Simulation summary

| Compound | Symmetry | Case | Method | Remark | Result | expt. |
|---|---|---|---|---|---|---|
| K3FeF6 | Fm-3m | - | r²SCAN+U and HSE06 | has imaginary modes | electronic part of the relative permittivity (εel) 1.99; index of refraction 1.41; double refraction 0.000; sub-bandgap reflectance 0.029; αel 10.1 Å³ per formula unit; highest LO frequency of the IR-active modes 567 1/cm | K3FeF6 (phase not stated): refractive index 1.416 (at 589 nm) |
| Y6NbO12 | R-3 | - | r2SCAN | without LO-TO splitting | maximum zone-center phonon frequency (no LO-TO splitting) 745 1/cm | - |
| ZnAlON | Pca21 | at 600 K | r2SCAN | - | lattice thermal conductivity along the a axis 12 W/m·K; lattice thermal conductivity κl in the b direction 10 W/m·K; lattice thermal conductivity along the c axis 14 W/m·K | - |
| Bi2Ge2Te5 | R3m | - | r²SCAN+rVV10 | - | NN Ge–Te separation 2.82 Å; NN Bi–Te separation 3.03 Å | - |